DFT results

| crystal | space group | system | functional | remark | result | experiment |
|---|---|---|---|---|---|---|
| (110)-oriented Zr3HfN4 surface | P4/mmm, No. 123 | 4.5 Å thick | HSE06 | doubtful: it includes the strain energy of another functional's geometry | γ_surf 1.6 J/m^2 | - |
| (100)-oriented wurtzite-derived Mg2SbN3 surface | Cmc2_1, No. 36 | 15.4 Å thick | HSE06 | - | VBM depth below vacuum 5.6 eV | - |
| Al4RhYGe2 | R-3m, No. 166 | - | HSE06 | - | D(E) averaged from about 0.2 eV below to about 0.2 eV above E_F 0.187 states/eV per atom | - |
| (110)-oriented GaInTi2 surface | P4/mmm, No. 123 | 4.1 Å thick | r2SCAN | - | average distance from each atom to its closest neighbor 2.808 Å; z_max − z_min of the slab's atomic positions 2.232 Å; shortest interatomic distance 2.734 Å | - |
| (100)-oriented AlGa2Ru3 surface | Cmmm, No. 65 | 6.3 Å thick | r²SCAN+SOC | - | D(E) averaged from about 0.2 eV below to about 0.2 eV above E_F 0.939 states/eV per atom | - |
| MnHf2B2 | P4/mbm, No. 127 | - | PBEsol | - | min. optical phonon freq. at Γ (imag. as negative) 88.85 cm^-1 | - |
| Sn2Si5Ge7 | I-4m2 | As substituting for Ge (site 1 of 4), 1 in 14 | r2SCAN | - | substitution energy 0.6 eV | - |
| V2O5 | C2/m, No. 12 | N substitutional on O (N(O)) (3-fold site), 1/20 substitution | r²SCAN+rVV10 | - | net μ_spin per cell 1 μB; maximum local spin moment 0.686 μB | - |
| GeSi4C2 | Cm, No. 8 | neutral Si vacancy defect (VSi) (site 1 of 8), 42-atom simulation cell | r2SCAN | - | D(E) averaged from about 0.4 eV below to about 0.4 eV above E_F 0.153 states/eV per atom | - |
| (10-10)-oriented GaTi2C MAX phase surface | P6_3/mmc, No. 194 | 13.2 Å thick | r2SCAN | - | γ_surf 2.8 J/m^2 | - |
| In4P2AsSb | Pm | - | HSE06 | - | computed widest DOS gap near the Fermi level E_F 0.325 eV; computed energy separation between the highest filled and lowest empty states 0.325 eV | - |
| AlGa5N6 | Pmm2, No. 25 | neutral Al vacancy defect (VAl), 48-atom host supercell, chemical potentials taken from the elemental phases | MACE-MPA-0 (machine-learned potential) | - | formation energy E_f 7.9 eV | - |
| SrCoAsO6 | P312 | - | r2SCAN | - | cell volume per atom 12 Å3/atom | - |
| Al3Ga8 | C2/m, No. 12 | neutral Al vacancy defect (VAl) (next to 1 Al and 11 Ga), 44-atom simulation cell | PBEsol | - | D(E) averaged from about 0.4 eV below to about 0.4 eV above E_F 0.382 states/eV per atom | - |
| stannite-type ZnCu2SiTe4 | - | vanadium substitutional on Zn, 1/5 substitution | HSE06 | doubtful: the run may have ended in a false, metastable or unconverged electronic or spin state | computed widest DOS gap near the Fermi level E_F 0.756 eV; net μ_spin per cell 1 μB; maximum local spin moment 2.252 μB | undoped ZnCu2SiTe4 (tetragonal, I-42m): band gap 1.47 eV |
| Cu2AuRh | P4/mmm, No. 123 | neutral Au vacancy defect (VAu), 32-atom host supercell, chemical potentials taken from the elemental phases | r2SCAN | - | formation energy E_f 1.0 eV | - |